DFT results

CuGdGe (P6_3/mmc), (11-20)-oriented surface, thickness t = 6.3 Å
functional: PET-OMat-S (machine-learned potential)
specific surface energy: 1.4 J/m^2